Computed values

When a freestanding sheet of Br8 Cd3 Zn1 is calculated with DFT-LDA, the average nearest-neighbor distance ⟨dNN⟩ is 2.661 Å, the vertical distance between the top and bottom atoms is 3.203 Å, the lattice parameter along the a axis is 3.833 Å, the cell length b is 13.34 Å and the mean distance between the bromine site and the 3 closest atoms is 2.693 Å.